1. Ba2IBr3 (P-4m2): PET-OMat-S+D3(BJ) (machine-learned potential) Hill-averaged shear modulus G_H 7.57 GPa, Hill Young's modulus E_H 20.55 GPa, ω_max(Γ) of the simulation cell 111.0 cm^-1, BaI2–BaBr2 mixing energy (Fm-3m endmembers as reference) 17.11 meV atom⁻¹, Poisson's ratio ν_H in the Hill approximation 0.358, polycrystalline longitudinal sound velocity 2.786 km s⁻¹
2. Bi2In4Ca (C2/m, no. 12): PET-OMAD-S (machine-learned potential) Hill-averaged shear modulus G_H 10.42 GPa, Hill Young's modulus E_H 28.89 GPa, Poisson's ratio ν_H in the Hill approximation 0.387, polycrystalline longitudinal sound velocity 2.662 km s⁻¹, transverse acoustic velocity v_T in polycrystalline form 1.145 km s⁻¹, Θ_D (elastic) 127.8 K
3. Lu2MgO4 (Imma, no. 74): PET-OMAD-S (machine-learned potential) Hill-averaged shear modulus G_H 23.69 GPa, Hill Young's modulus E_H 65.58 GPa, Poisson's ratio ν_H in the Hill approximation 0.384, polycrystalline longitudinal sound velocity 3.969 km s⁻¹, transverse acoustic velocity v_T in polycrystalline form 1.723 km s⁻¹, Θ_D (elastic) 246.2 K
4. ordered TiZn0.75Hg0.25 (I4/mmm, no. 139): MACE-MPA-0 (machine-learned potential) Hill-averaged shear modulus G_H 51.93 GPa, Hill Young's modulus E_H 135.7 GPa, C11 161.0 GPa, C12 83.35 GPa, C13 103.5 GPa, C33 152.8 GPa
5. PtNiLa2Si2 (Pc, no. 7): MACE-MPA-0 (machine-learned potential) Hill-averaged shear modulus G_H 29.65 GPa, Hill Young's modulus E_H 79.26 GPa, ω_max(Γ) of the simulation cell 290.9 cm^-1, LaNiSi–LaPtSi mixing energy (I41md endmembers as reference) 2.448 meV atom⁻¹, Poisson's ratio ν_H in the Hill approximation 0.337, polycrystalline longitudinal sound velocity 3.995 km s⁻¹
6. Al2GaN3 (C222, no. 21): r2SCAN Hill-averaged shear modulus G_H 124.8 GPa, Hill Young's modulus E_H 311.7 GPa, Poisson's ratio ν_H in the Hill approximation 0.248, Vickers hardness H_V from an empirical formula 18.85 GPa, polycrystalline longitudinal sound velocity 9.344 km s⁻¹
7. SnNiMo (P63/mmc, no. 194): PET-OMat-S (machine-learned potential) Hill-averaged shear modulus G_H 53.09 GPa, Hill Young's modulus E_H 143.6 GPa, C11 235.2 GPa, C12 144.5 GPa, C13 113.0 GPa, C33 247.1 GPa
8. BiScSe3 (P21/m, no. 11): PET-OMAD-S (machine-learned potential) Hill-averaged shear modulus G_H 15.74 GPa, Hill Young's modulus E_H 40.64 GPa, Poisson's ratio ν_H in the Hill approximation 0.291, polycrystalline longitudinal sound velocity 2.958 km s⁻¹, transverse acoustic velocity v_T in polycrystalline form 1.607 km s⁻¹, Θ_D (elastic) 178.5 K